DFT results

MoSi2(103) surface in #139, axes: 3.2 × 3.2 × 7.9 Å by rev-vdW-DF2 (remark: not checked against measurements) → surface energy 2.47 J/m²
wurtzite Al0.67Sc0.33N with 8.33% La on the cation sublattice, (0001) film at 0% biaxial strain, one quasi-random Al28Sc16La4N48 cell, single domain by DFT (r2SCAN) (remark: the same calculation in r2SCAN+rVV10 missed its lab check) → piezoelectric strain coefficient d33,f of a clamped thin film, normal to the film plane 10.92 pm/V
Al atom dissolved interstitially in amorphous Nb2O5, charge +3, mean over cells by PBEsol on r2SCAN geometries (remark: not checked against measurements; a learned potential made the glass) → diffusion barrier for 10 Å of travel starting at the global-minimum site 1.94 eV
Ge in #227, in biaxial tension in (100), equal strains in the plane, free along its normal by DFT (r2SCAN) → out-of-plane strain at 0.8% biaxial strain -0.6 %, out-of-plane strain at 2% biaxial strain -1.4 %, out-of-plane strain at 4% biaxial strain -2.8 %, out-of-plane strain at 6% biaxial strain -4.3 %, out-of-plane strain at 8% biaxial strain -5.9 %, out-of-plane strain at 10% biaxial strain -7.7 %
reaction TiCpCl* → TiCl* + (Cp)* on Al-terminated Al3Ti(110) by RPBE//rev-vdW-DF2 (remark: this method puts whole depositions too far uphill) → ΔE_rxn (species adsorbed separately) 0.94 eV
hydroxylated anatase-phase TiO2 (001), terminal OH site density 4.7 per nm², reaction O-H* + TiCl4 → O-TiCl3* + HCl (first ligand exchange), 1.28 nm² cell by r2SCAN+rVV10 (remark: a more strongly bound state lies off this path; other bonds change too) → ZPE(TS) − ZPE(adsorbed state) -0.10 eV
the reaction Al(acac)(CH3)* → Al(CH3)* + acac* on Al-terminated RuAl(100), acac: acetylacetonate by rev-vdW-DF2 (remark: this method puts whole depositions too far uphill) → ΔE_rxn (species adsorbed separately) 1.98 eV
hydroxylated (-111) surface of monoclinic HfO2 with 2.3 terminal and 2.3 bridging OH groups per nm², surface O atom (bonded to Hf, and to Hf of the adsorbate; 0.3 Å above the adsorbate-free surface's top heavy atom) beside the adsorbed product of the step O-H* + O-Hf(NEt2)3* → (O)2Hf(NEt2)2* + HNEt2 (earlier: Hf(NEt2)4 binds at O-H and loses NEt2 as HNEt2), coverage 0.76 per nm² by PBEsol ΔSCF on r2SCAN+rVV10 geometries (remark: its lab check passed, but had no case like this; the product may have lower forms) → EB(O 1s) (adsorbate-free surface E_vac = 0, calibrated to one experimental line) 534.21 eV, O 1s CLS relative to the substrate component -1.13 eV
InAs (F-43m) with a substitutional carbon concentration of 1.1×10²¹ cm⁻³ (6.25% of the arsenic sublattice), periodic array of neutral dopants, at the undoped r2SCAN+rVV10 lattice, no spin-orbit coupling by DFT (r2SCAN) (remark: the same calculation in HSE06 missed its lab check; the doped cell's gap is inverted) → theoretical Eg(doped) − Eg(undoped), taken between host-like band edges -0.152 eV
an isolated pair of neutral Se and Zr atoms, lowest electronic state found, relative to the separate atoms by scalar-relativistic PBE0 (remark: not checked against measurements) → interatomic potential at 2.2 Å -4.988 eV
Ru(0001), with a full layer of H in fcc hollows, surface Ru atom (bonded to 3 H and 9 Ru, and to I of the adsorbate; 0.1 Å above the adsorbate-free surface's top heavy atom; one of 3 alike) beside reacted SiI4 (split into I3Si (on Ru) and I (on Ru)), coverage 0.99 per nm² by r2SCAN on r2SCAN+rVV10 geometries (remark: other products may be lower) → net Bader charge of the ruthenium atom in the ground state 0.17 e, Bader charge of Ru with the core hole (hole charge included) -0.14 e, full span of initial-state Ru 3d5/2 XPS shifts within the set of like atoms (highest − lowest) 0.08 eV
amorphous In-Ga-Zn-O (In:Ga:Zn = 1:4:1), Ga atom (bonded to 5 O at 1.86 to 2.29 Å), defect-free, quenched sample 2 by LAK on r2SCAN geometries (remark: such values missed their lab check; a learned potential made the glass) → quadrupole interaction constant C_Q of the ⁷¹Ga nucleus -20.5 MHz
unimolecular decomposition WO⁻ → W⁻ + O in vacuum by ωB97M-V//ωB97X-D3(BJ) (remark: not checked against measurements; includes a large, rough spin-orbit shift) → reaction energy for dissociation at 0 K 7.24 eV
gas-phase dissociation GaMe(NH3) → GaMe + NH3 by B2GP-PLYP-D3(BJ)//ωB97X-D3(BJ) (remark: not checked against measurements) → bond strength (BDE, 0 K) 0.31 eV
aqueous cleavage of the B-O bond of B(OH)2-OPO(OH)2 (a cluster model of borophosphosilicate glass) by water (helped by H3PO4), 3 further explicit waters, etchant at 1 mol/L, associative path by PBE0-D3(BJ)/SMD//B3LYP-D4 (remark: this method missed its lab check; the change with temperature is unreliable) → decadic logarithm of the Eyring–Polanyi rate per bond in s⁻¹ at 80 °C with etchant at 1 mol dm⁻³ 8.2, decadic logarithm of the Eyring–Polanyi rate per bond in s⁻¹ at 160 °C with etchant at 1 mol dm⁻³ 7.6
otherwise hydrogen-terminated Si(001) 2x1 surface, reaction Ge2H6(g) → Ge2H5* + H* (dissociative adsorption) at the two atoms of one dimer (bare Ge and bare Ge), 2.36 nm² cell by transition-state theory on HSE06-D3(BJ)//r2SCAN+rVV10 (remark: r2SCAN+rVV10 missed its lab check on barriers) → log10 of the number of barrier crossings per second per free site from the gas at 1 Torr, 400 °C 2.1, log10 of the number of barrier crossings per second per free site from the gas at 1 Torr, 600 °C 2.0, log10 of the number of barrier crossings per second per free site from the gas at 1 Torr, 800 °C 2.0, log10 of the number of barrier crossings per second per free site from the gas at 1 Torr, 1000 °C 2.1, log10 of the rate constant in s⁻¹ from the adsorbed state at 400 °C 8.2, log10 of the rate constant in s⁻¹ from the adsorbed state at 600 °C 9.1
gas-phase dissociative ionization e⁻ + Te(iPr)F → TeF⁺ + iPr + 2 e⁻ by CCSD(T)//ωB97X-D3(BJ) (remark: not checked against measurements) → 0 K thermochemical threshold energy 11.30 eV
monoclinic ZrO2 (P21/c), 6.25% Si on cation sites, with adjacent dopant planes stacked along the polar phase's c axis, stress-free, Zr30Si2O64 cell by DFT (r2SCAN) (remark: the monoclinic phase is strongly distorted) → orientationally averaged static dielectric constant, clamped cell 19.2, lowest principal clamped static permittivity ε^S 16.3, intermediate principal component of the static permittivity tensor (clamped) 19.3, highest principal component of the static clamped-strain permittivity 22.0
gas-phase dissociative electron attachment e⁻ + SiMe3(OCH2CF3) → SiMe3⁻ + OCH2CF3 by ωB97M-V//ωB97X-D3(BJ) (remark: not checked against measurements) → 0 K thermochemical threshold energy 4.28 eV
ZrHfO4 in #4, Ce substituting for Zr (CeZr), an ordered alloy by hybrid DFT (HSE06) (remark: this charge state isn't settled) → nearest-neighbour Ce–O distance, charge state -2 2.20 Å, off-center displacement of Ce (charge state -2) 0.22 Å
AlN, C substituting for N (CN), charge +2, spin 1/2, about Cs symmetry, nucleus: Al with 4 N at 1.86 to 2.01 Å, 3.02 Å from the atom with the most spin, mean of 2 alike by PBEsol on HSE06 geometries (remark: this charge is never the stable one; the ground state is unsure; the isotropic part lacks core polarization) → ²⁷Al isotropic hyperfine coupling constant 24.4 MHz, axial hyperfine coupling constant b of ²⁷Al with A∥ = a + 2b 3.47 MHz
gaseous RuCl2(CO)2, name: dicarbonyldichlororuthenium by ωB97M-V//ωB97X-D3(BJ) → energy of the relaxed anion relative to the anion at the neutral geometry -1.17 eV
diamond (C), vacancy-As pair (VC–AsC), charge 0, spin 1/2, about C2h symmetry, nucleus: C with 4 C at 1.54 to 1.56 Å, 1.54 Å from the atom with the most spin, mean of 4 alike by r2SCAN on HSE06 geometries (remark: in a test radical the isotropic part was over 25% off the all-electron value) → carbon-13 contact hyperfine coupling -5.45 MHz, dipolar part of the ¹³C hyperfine interaction, (A∥ − A_iso)/2 0.74 MHz
Si, Cr substitutional (CrSi), charge 0, spin 1, about Td symmetry, nucleus: Cr with 4 Si at 2.44 to 2.45 Å, part of the defect and with the most spin by PBEsol on HSE06 geometries (remark: not checked against measurements; may be spin-contaminated) → chromium-53 nuclear quadrupole coupling constant (NQCC) 0.00 MHz
amorphous InGaZnO4, O atom (bonded to 1 Ga and 2 Zn; 3.41 Å from the defect) at interstitial H (charge +1; as a hydroxyl; nearest metals Zn at 2.3 Å, Ga at 2.5 Å, Zn at 2.6 Å, Ga at 2.7 Å and Zn at 3.4 Å) by HSE06 on r2SCAN geometries (remark: such values missed their lab check; a learned potential made the glass) → ¹⁷O quadrupolar coupling constant C_Q 5.30 MHz
gas-phase dissociative electron attachment e⁻ + SnH3(OSiMe3) → SnH3 + OSiMe3⁻ by r2SCAN-D4//ωB97X-D3(BJ) (remark: not checked against measurements) → 0 K thermochemical threshold energy 1.05 eV
gaseous Ge(CH2tBu)Cl2, name: dichloro(neopentyl)germanium by ωB97M-V//ωB97X-D3(BJ) (remark: not checked against measurements) → IP_ad 7.26 eV
gaseous MnBr(CO)2⁺, sextet, cation of: bromodicarbonylmanganese by ωB97X-D3(BJ) → stockholder (Hirshfeld) charge on Mn 0.57 e, stockholder (Hirshfeld) charge on Br -0.13 e, Hirshfeld partial charge on each coordinated CO 0.28 e, unpaired spin population on manganese from Hirshfeld analysis 4.63, unpaired spin population on bromine from Hirshfeld analysis 0.21, Hirshfeld-integrated spin density on each CO fragment 0.08
second transition state in the aqueous oxidation of the Si-Si bond of SiH2(OH)-SiH2CH3 (a cluster model of carbon-doped silicon) by peracetic acid, 3 further explicit waters, etchant at 1 mol/L, multistep oxidation; at this point: 2 H transfers by B3LYP-D4/C-PCM → Si(central)–Si(leaving) bond length 2.351 Å, abs(ν_imag) 407 cm-1
O-vacancy defect near the interface between Al2O3 and Si(001), 1.4 Å into the amorphous Al2O3 from interface 1, the upper (001) face of Si against Al2O3, at a site bonded to 2 Al + 1 Si by TASK (remark: one site in one model; shallow levels aren't counted; a nearby site is lower; a lower state of another sort isn't counted) → stable charge state at the Si VBM 1 e, stable charge state with the Fermi level at the conduction band minimum of Si 0.00 e
gas-phase reaction GaH2(NiPr2) → GaH2 + NiPr2 by a collision-limit estimate on CCSD(T)//PBE0-D3(BJ) (remark: not checked against measurements) → log10 of the upper limit to the high-pressure-limit rate constant (s⁻¹) at 200 °C -18.6, log10 of the upper limit to the high-pressure-limit rate constant (s⁻¹) at 300 °C -12.1, log10 of the upper limit to the high-pressure-limit rate constant (s⁻¹) at 400 °C -7.5
monoclinic HfO2(010) between TiN(001) electrodes with 7.5 more O per nm², Hf atom (bonded to 7 O at 2.08 to 2.26 Å; 5.5 Å into the monoclinic HfO2(010) from the electrode's outer plane) in a stack by r2SCAN ΔSCF (remark: atoms' shifts narrowly missed their lab check; one small model of the interface; the oxide's binding energies are probably too high) → Hf 4f binding-energy shift from gaseous HfF4 (Fermi-level reference for the solid, vacuum-level reference for the gas) -8.47 eV